Relaxed structures from a DFT study of the reaction AlMe3 → AlMe2* + Me* (dissociative adsorption) on bare GaN(10-10)

They can include metastable forms, forms that only their symmetry keeps from distorting, and reference structures, such as a clean host or a free molecule. Many lattices were held, and may come from another functional. Learned potentials proposed many of the starting structures, and made any amorphous part.

A slab (1 Al, 3 C, 48 Ga, 9 H and 48 N atoms), relaxed in r2SCAN+rVV10 with the first 48 atoms held:
109
Lattice="10.8451 0 0 -4.9375 9.0948 0 0 0 27.5" pbc="T T F"
N 8.517 0.959 6
N 0.464 2.475 6
N 3.256 3.991 6
N 6.048 5.507 6
N -2.005 7.022 6
N 0.787 8.538 6
Ga 1.319 0.9 6.248
Ga 4.111 2.416 6.248
Ga 6.903 3.932 6.249
Ga -1.15 5.448 6.248
Ga 1.642 6.964 6.248
Ga 4.434 8.479 6.248
Ga 6.825 0.746 6.797
Ga -1.228 2.262 6.797
Ga 1.564 3.777 6.797
Ga 4.356 5.293 6.797
Ga -3.697 6.809 6.797
Ga -0.904 8.325 6.797
N 3.105 0.939 6.881
N 5.898 2.455 6.882
N -2.156 3.97 6.882
N 0.637 5.486 6.881
N 3.429 7.002 6.882
N -4.624 8.518 6.882
N 7.118 0.207 8.729
N -0.935 1.723 8.729
N 1.857 3.238 8.729
N 4.649 4.754 8.729
N -3.404 6.27 8.729
N -0.612 7.786 8.729
Ga -0.011 0.02 8.779
Ga 2.781 1.536 8.779
Ga 5.574 3.052 8.779
Ga -2.48 4.567 8.779
Ga 0.313 6.083 8.779
Ga 3.105 7.599 8.779
N 1.699 0.199 9.649
Ga 8.215 1.515 9.622
N 4.491 1.715 9.649
Ga 0.162 3.03 9.622
N 7.283 3.232 9.65
Ga 2.955 4.546 9.622
N -0.77 4.747 9.649
Ga 5.746 6.062 9.622
N 2.023 6.262 9.649
Ga -2.306 7.578 9.622
N 4.815 7.778 9.649
Ga 0.486 9.093 9.622
Ga 1.377 0.752 11.479
N 8.512 0.962 11.485
Ga 4.206 2.292 11.476
N 0.459 2.472 11.477
Ga 6.966 3.773 11.538
N 3.259 3.994 11.477
Ga -1.088 5.305 11.512
N 6.052 5.504 11.494
Ga 1.731 6.828 11.511
N -2.003 7.027 11.489
Ga 4.513 8.341 11.525
N 0.802 8.537 11.468
N 3.113 0.935 12.297
Ga 1.529 3.839 12.321
Ga 6.793 0.767 12.393
Ga 9.595 2.291 12.364
N 8.663 3.994 12.427
Ga 4.345 5.317 12.372
N 0.609 5.53 12.394
Ga -3.705 6.84 12.366
N 3.428 7.024 12.417
Ga -0.869 8.331 12.385
N -4.621 8.557 12.442
N 5.846 2.471 12.466
Ga 2.828 1.536 14.062
N 7.11 0.205 14.224
N 1.871 3.218 14.175
N -0.909 1.711 14.271
N 4.665 4.697 14.282
Ga 0.316 6.075 14.337
N -3.39 6.267 14.283
Ga 3.114 7.603 14.344
N -0.57 7.803 14.265
Ga 0.021 0.016 14.367
Ga 5.53 2.943 14.436
Ga 8.359 4.523 14.368
Ga 8.13 1.641 14.89
Ga 0.104 3.192 14.893
Ga 2.862 4.684 14.878
Ga 5.655 6.2 14.9
Ga -2.331 7.716 14.9
N -0.779 4.757 15.144
N 2.026 6.263 15.113
N 1.782 0.29 15.151
N 7.249 3.209 15.177
N 4.829 7.796 15.156
N 4.33 1.624 15.272
Ga 0.531 9.091 15.337
Al 2.9 1.121 16.585
H 2.339 8.572 17.05
C 1.252 8.685 17.125
H 2.452 3.684 17.199
H 0.949 2.771 17.263
H -1.511 7.682 17.293
C 2.036 2.692 17.435
H 0.868 7.751 17.536
H 5.969 0.404 17.822
C -1.825 8.637 17.754
H -2.839 8.462 18.143
H 2.123 2.609 18.527
H -1.163 8.751 18.617
